Calculated properties

We ran PBEsol on r2SCAN geometries on dissolved Na in Ni3Si (Pm-3m) (rich limits set by the pure elements or spontaneous vacancies, ignoring other compounds) (remark: not checked against measurements) and found that its Ni-rich equilibrium activation enthalpy of interstitial diffusion, with its most stable site as the zero of energy is 5.58 eV and its Si-rich equilibrium activation enthalpy of interstitial diffusion, with its most stable site as the zero of energy is 5.42 eV.
We ran RPBE on an ordered alloy with B on 1 of 8 Ga sites in GaN (P63mc) (wurtzite structure, neutral Ga7BN8 cell of symmetry P3m1, in tension along [0001], other stresses relaxed) (remark: not checked against measurements; earlier instabilities weren't tested) and found that its relative change in ideal tensile strength (ITS) compared with the undoped material is -18.2 %.
We ran r2SCAN-D4//ωB97X-D3(BJ) on the gas-phase addition of BH₃ to Nb((CH₃)₃CN)(N(CH₃)₂)3 giving NbH(BH₂NC(CH₃)₃)(N(CH₃)₂)3 (remark: not checked against measurements; part of the path wasn't followed, so the barrier may be higher; a lower saddle may exist) and found that its H(TS) − ΣH(isolated starting reactants) at 298 K for step 2 of 2 on the singlet path is -98.1 kJ/mol.
We ran harmonic transition-state theory on optB88-vdW//rev-vdW-DF2 on dissociation of adsorbed SiH₂Cl₂ into SiH₂Cl* and Cl* on Si-terminated WSi₂(112) (tetragonal phase) bearing 4.8 CH₃ per nm² (1.24 nm² cell) (remark: the same calculation in rev-vdW-DF2 missed its lab check on clean surfaces' barriers; the barrier may be too high, as the path starts above the reactants' lowest state; the layer rearranges into a higher form than its reference, and a lower one may exist) and found that its 200 °C forward rate constant, log10(k/s⁻¹) is -3.8, its 300 °C forward rate constant, log10(k/s⁻¹) is -1.1, its 400 °C forward rate constant, log10(k/s⁻¹) is 0.9 and its log10 of the probability of reaction per impinging gas molecule at 300 °C, provided the layer does not block it is -14.1.
When an iron dopant on a carbon site (FeC) in zinc-blende silicon carbide (neutral, Fe relaxed off the site, like an interstitial beside a vacancy) is calculated with r2SCAN + T-matrix (remark: not checked against measurements), the ν_res, lowest resonant scattering frequency of phonons, sharp or broad, from phase shifts is 3.7 THz.
When OH on mono-Br-terminated Si(100)-(2×1), both dimer atoms carrying one Br each (coverage 0.85 per nm², intact) is calculated with rev-vdW-DF2//r2SCAN+rVV10 (remark: not checked against measurements; a bond of the surface opens), the adsorption energy, negative when adsorption is favourable is -2.65 eV.
We ran HSE06 at r2SCAN's lattice on a pair made of a gallium-on-arsenic antisite defect and an oxygen dopant on an arsenic site (GaAs–OAs) in gallium(III) arsenide (charge -1, Cs symmetry, local vibrational mode: the highest of 2 found about its light atoms) and found that its harmonic wavenumber for a supercell of 64 lattice sites with single-k-point sampling is 390 cm-1.
When the gas-phase ligand-exchange reaction MoF₆ + GeH₄ → MoHF₅ + GeH₃F is calculated with ωB97M-V//ωB97X-D3(BJ) (remark: not checked against measurements), the ΔH_rxn at 298 K is 57.6 kJ/mol, the reaction Gibbs free energy (T = 100 °C, p = 1 bar) is 43.8 kJ/mol, the reaction Gibbs free energy (T = 200 °C, p = 1 bar) is 40.2 kJ/mol, the reaction Gibbs free energy (T = 300 °C, p = 1 bar) is 36.6 kJ/mol and the reaction Gibbs free energy (T = 400 °C, p = 1 bar) is 33.1 kJ/mol.
We ran rev-vdW-DF2 on atomic H adsorbed on Ru/Si-terminated CsCl-type RuSi(110) precovered with 16.5 Ru per nm² (0.97 nm² cell) (remark: the program warned about an electronic state) and found that its Bader charge on the adsorbate (net) is -0.23 e, its adsorption-induced work function change is -0.02 eV and its highest-frequency harmonic mode of the adsorbate is 1308 cm-1.
We ran HSE06 on r2SCAN geometries on an O atom (bonded to 1 In and 2 Ga; 2.86 Å from the defect) at an O vacancy with one H 3.2 Å away (charge -1; as H on metal; the missing O was bonded to 3 In and 1 Ga; the metals nearest to the vacant site are Zn at 1.4 Å, In at 1.8 Å, In at 2.3 Å, Ga at 3.0 Å and Ga at 3.5 Å) in amorphous InGaZnO4 of low density (5.53 g/cm³) (remark: such values missed their lab check; a learned potential made the glass; metals trap two of the electrons, and in HSE06 such forms are almost never as stable as charge +1; includes a lasting rearrangement of the glass) and found that its oxygen-17 quadrupolar coupling C_Q is 3.71 MHz.
When an O atom (bonded to 2 In and 1 Ga; 3.20 Å from the defect) at interstitial H (charge +1; as a hydroxyl; nearest metals In at 2.5 Å, In at 2.7 Å, In at 2.7 Å, In at 2.8 Å and In at 2.9 Å) in a-In-Ga-O (cation ratio In:Ga = 2:1) is calculated with HSE06 on r2SCAN geometries (remark: such values missed their lab check; a learned potential made the glass), the oxygen-17 quadrupolar coupling C_Q is 4.64 MHz.
We ran ωB97M-V//r2SCAN+rVV10 on the reaction Zr* + 4 F* + 3 CH3COOH(g) → Zr vacancy + ZrF(CH3COO)3(g) + 3 HF(g) at a top Zr atom (originally bonded to 6 F; already out on the surface, 6.4 Å from its lattice site) on fluorinated m-ZrO₂(1̄11), F areal density 18.0 × 10¹⁴ cm⁻² (in a rebuilt form of the surface, 1.33 nm² cell) (remark: r2SCAN+rVV10 missed its lab check on which materials etch; the surface has many rebuilt forms, and lower ones may exist; the surface is metastable, as it has a lower form) and found that its overall reaction energy per atom removed is 2.71 eV.
We ran DFT (r2SCAN) on Mn substituted for Mo at the (211) twin boundary of C11b-type MoSi₂ (substituting on the most compressed Mo site, one solute atom per 0.85 nm²) (remark: not checked against measurements) and found that its energy of the segregated solute minus that of the solute on a substitutional site in bulk MoSi₂ is -0.21 eV.
When W on Hf's site next to interstitial H in monoclinic HfO2 (P21/c) (charge 0, C1 symmetry, local vibrational mode: the 2nd highest of 3, a bend or wag of H across its bond to W) is calculated with PBEsol at r2SCAN's lattice, the harmonic frequency is 1194 cm-1.
We ran ωB97M-V/SMD//B3LYP-D4 on Br₂ + SiH(OSiH₃)₃ → HBr + SiBr(OSiH₃)₃ (in water) (undissociated molecules at 1 mol/L in pure water, no explicit solvent) (remark: checked against only a few measurements) and found that its reaction Gibbs energy ΔrG at 25 °C is -196.6 kJ/mol and its Eel(products) − Eel(reactants) is -197.8 kJ/mol.
We ran DFT (r2SCAN) on an O atom (bonded to 2 Ga and 1 Zn; 3.99 Å from the defect) at interstitial H (charge +1; as a hydroxyl; nearest metals Ga at 2.3 Å, Ga at 2.3 Å, Zn at 2.4 Å, Ga at 2.7 Å and Zn at 3.0 Å) in a-Ga-Zn-O (cation ratio Ga:Zn = 1:1) (remark: such values missed their lab check; a learned potential made the glass; includes a lasting rearrangement of the glass) and found that its oxygen-17 quadrupolar coupling C_Q is 4.37 MHz and its quadrupolar asymmetry parameter ηQ is 0.79.
We ran DFT (r2SCAN) on an O atom (bonded to 1 In and 2 Ga; 3.04 Å from the defect) at interstitial H (charge -1; as a hydroxyl; nearest metals Ga at 2.4 Å, Ga at 2.7 Å, In at 2.7 Å, Ga at 2.8 Å and In at 3.2 Å) in amorphous In-Ga oxide (In:Ga = 1:5) (remark: not checked against measurements; a learned potential made the glass; it may ionize in a larger cell; metals trap two of the electrons, and in HSE06 such forms are almost never as stable as charge +1; without the cell's charged background, about 0.2 eV higher per unit of positive charge; with the core hole its sign may differ) and found that its initial-state O 1s core-level binding energy shift relative to the O average in the defect-free film is -0.23 eV and its initial-state O 1s core-level shift (CLS) from the same atom's binding energy in the pristine structure is -0.18 eV.
When an In atom (neighbours O at 2.12, 2.12, 2.31 and 2.32 Å; nearest metal Zn at 3.01 Å; 1.96 Å from the defect) with the most spin in its sphere at an O vacancy holding one H (charge 0; as H on metal; the missing O was bonded to 2 In and 2 Zn; nearest metals In at 2.0 Å, Zn at 2.1 Å, In at 2.2 Å, Zn at 2.2 Å and Zn at 3.5 Å) in amorphous phase of In-Ga-Zn-O with 1:1:2 cation stoichiometry is calculated with HSE06 on r2SCAN geometries (remark: a learned potential made the glass; this form is never the stable one in HSE06), the s-orbital spin population in the atom's PAW sphere is 0.211 electrons, the p-orbital spin population in the atom's PAW sphere is 0.095 electrons and the net spin of d character in the atom's projector augmented-wave sphere is 0.001 electrons.
We ran LAK with a full core hole on r2SCAN geometries on an O atom (of a hydroxyl; neighbours Ga at 1.92 Å (which has 4 O), Zn at 2.01 Å (4 O), Zn at 2.18 Å (4 O); H at 0.985 Å; 0.98 Å from the defect) at interstitial H (charge +1; as a hydroxyl; nearest metals Ga at 2.4 Å, Zn at 2.5 Å, Ga at 2.7 Å, Ga at 2.8 Å and Zn at 2.8 Å) in amorphous Ga-Zn oxide (Ga:Zn = 2:1) (remark: such values missed their lab check; a learned potential made the glass) and found that its O K-edge XAS onset shift vs. the same atom in the defect-free structure is 2.58 eV and its O K-edge XAS centroid shift vs. the same atom in the defect-free structure is 0.96 eV.
When antipolar orthorhombic (Pbca) ZrO2 with N on 1.56% of the anion sites and H on 1.56% of the anion sites (stress-free, Zr32O62NH cell) is calculated with HSE06 on r2SCAN+rVV10 geometries (remark: not checked against measurements), the highest occupied level relative to that of the polar Pca2_1 phase, aligned at the anions is -0.01 eV and the E_CBM − E_CBM(polar Pca21 phase), aligned at the anions is -0.12 eV.
We ran LAK on r2SCAN geometries on an H atom (neighbours Ga at 1.52 Å (which has 4 O); nearest O at 2.35 and 2.52 Å) at an O vacancy with one H 2.5 Å away (charge 0; as H on metal; the missing O was bonded to 3 Ga; the metals nearest to the vacant site are Ga at 1.8 Å, Ga at 1.8 Å, Ga at 2.5 Å, Ga at 3.1 Å and Ga at 3.4 Å) in glassy Ga₂O₃ (remark: a learned potential made the glass; this form is never the stable one in HSE06) and found that its s-orbital spin population in the atom's PAW sphere is 0.008 electrons.
When a ferroelectric Pca2_1 ZrO₂(111) film sandwiched between Ru(0001) electrodes under short-circuit conditions (6 cation planes thick, hcp Ru strained to fit the film, abrupt single-domain model, polarization counted from cubic fluorite, with 1/2 O removed and 1/2 N added for each outermost cation at its top interface, polarized toward the top interface) is calculated with RPBE on r2SCAN+rVV10 geometries (remark: the same calculation in HSE06 missed its lab check), the Schottky barrier for electrons ΦBn (P away from the contact) is 1.40 eV, the n-type SBH (polarization into the interface) is 1.28 eV, the φBp at the interface where P points from the electrode into the film is 2.52 eV and the depth of the valence-band maximum below the electrode Fermi level (P toward the interface) is 2.63 eV.
When gaseous Ta(GeH3)Cl4 (name: tetrachloro(germyl)tantalum) is calculated with G0W0@ωB97X-D3(BJ)//ωB97X-D3(BJ) (remark: not checked against measurements), the ionization energy of occupied level 1, counted from the highest, degenerate levels grouped is 9.6 eV, the ionization energy of occupied level 2, counted from the highest, degenerate levels grouped is 11.5 eV, the ionization energy of occupied level 3, counted from the highest, degenerate levels grouped is 11.6 eV, the ionization energy of occupied level 4, counted from the highest, degenerate levels grouped is 11.9 eV, the ionization energy of occupied level 5, counted from the highest, degenerate levels grouped is 12.2 eV and the ionization energy of occupied level 6, counted from the highest, degenerate levels grouped is 12.3 eV.
We ran scalar-relativistic r2SCAN on a pair of neutral Os and Tl atoms in vacuum (lowest electronic state found, spin-unrestricted) and found that its net unpaired electron count at an internuclear distance of 1.1 Å is 1, its net unpaired electron count at an internuclear distance of 1.2 Å is 1, its net unpaired electron count at an internuclear distance of 1.3 Å is 1, its net unpaired electron count at an internuclear distance of 1.4 Å is 1, its net unpaired electron count at an internuclear distance of 1.5 Å is 1 and its net unpaired electron count at an internuclear distance of 1.6 Å is 1.